Computed values

CuKP (space group P$\bar{6}$m2)
functional: DFT-PBE
enthalpy of formation: -0.3 eV atom⁻¹

Fe2MnSi (space group P4/mmm)
functional: phonons alone in PBEsol, with the spins held in order, at 300 K
phonon-limited electrical resistivity at room temperature: 34.52 micro-ohm cm
electron mean free path due to electron-phonon scattering at room temperature: 3.6 nm

TaLiOF$_{4}$ (space group Pnma)
functional: G₀W₀@r²SCAN
minimum direct gap from r²SCAN-based G₀W₀: 7.24 eV
r2SCAN-based G0W0 direct–fundamental gap difference: 0.00 eV

Os$_{4}$YLa (space group F$\bar{4}$3m)
functional: DFT-r2SCAN
net spin moment: 0.0 μB per atom